{"formula": "hexagonal Mg2La5N6", "sg": "P63/mmc, #194", "xc": "DFT (r2SCAN)", "calculated density [g/cm^3]": 6.24, "energy above the lowest-energy combination of other phases [meV/atom]": 34, "E_coh per atom [eV/atom]": 5.31, "density of states at the Fermi level [per eV per atom]": 0.20}
{"formula": "trigonal Cu3BN", "sg": "P-3m1, #164", "xc": "DFT (r2SCAN)", "formation energy per atom [eV/atom]": -0.50}
{"formula": "sulvanite-type copper tantalum selenide", "case": "temperature: 900, bands: hse06, carriers: electrons, doping: 19", "xc": "strained cells' levels (r2SCAN, without spin-orbit coupling)", "conduction-band deformation potential [eV]": 2.5}
{"formula": "triclinic Pb2GeTa4O13 (001) surface", "sg": "P1, #1", "xc": "DFT (r2SCAN)", "surface energy [J/m²]": 0.88}
{"formula": "monoclinic CdAg2GeTe4", "sg": "Pc, #7", "xc": "hybrid DFT (HSE06)", "calculated band gap [eV]": 0.92}
{"formula": "orthorhombic germanium(II) sulfide", "xc": "r2SCAN+rVV10", "calculated density [g/cm^3]": 4.15, "energy above the lowest-energy combination of other phases [meV/atom]": 28, "E_coh per atom [eV/atom]": 3.84, "expt.": "density = 4.2 g/cm³ (orthorhombic, B16 type), cohesive energy = 715 kJ/mol (heats of formation)"}
{"formula": "monoclinic Ti10O13N3", "sg": "Cm, #8", "xc": "DFT (r2SCAN)", "bandwidth of hyperbolic dispersion [eV]": 0.34, "C*ab": 8, "CIE L*": 49, "red–green coordinate a*": 5, "CIELAB yellow-blue coordinate b*": 6, "minimum plasma energy over polarizations [eV]": 0.39}
{"formula": "monoclinic GaCsTe2", "sg": "C2/m, #12", "xc": "DD-RSH-CAM with spin-orbit coupling", "calculated band gap [eV]": 2.71}
{"formula": "rhombohedral Fe2Mn5H12", "sg": "R3, #146", "case": "double counting: fixed, bands: r2scan, kelvin: 600", "xc": "r2SCAN+DMFT at 600 K with a fixed double counting", "relative change in resistivity for a tenfold reduction in the assumed scattering rate [%]": 1, "DMFT power factor in the paramagnetic state at 600 K [μW/(cm K²)]": 9.4, "κe(600 K) from paramagnetic DMFT [W/(m K)]": 1.9}
{"formula": "monoclinic PtPd2K3Cs3C6", "sg": "C2, #5", "xc": "DFT (r2SCAN)", "formation energy per atom [eV/atom]": -0.07}
{"formula": "cubic RuWTa2", "sg": "Fm-3m, #225", "xc": "DFT (r2SCAN)", "bulk modulus K [GPa]": 268}
{"formula": "SmNi2B2C", "sg": "I4/mmm", "case": "(213) surface, no spin", "xc": "DFT (r2SCAN)", "surface energy [J/m²]": 1.93}
{"formula": "triclinic ZrMg4N4 (10-1) surface", "sg": "P-1, #2", "xc": "DFT (r2SCAN)", "surface energy [J/m²]": 1.29}
{"formula": "monoclinic VTiGdSrO6", "sg": "P21, #4", "xc": "r2SCAN+U, with HSE06's ε∞", "total (electronic + ionic) dielectric constant": 45.8}
{"formula": "monoclinic BS (boron monosulfide)", "sg": "P2/m, #10", "xc": "DFT (r2SCAN)", "volume per atom [A^3/atom]": 13.8}
{"formula": "orthorhombic Ni3Ge2", "sg": "Cmcm, #63", "xc": "DFT (r2SCAN)", "volume per atom [A^3/atom]": 12.2}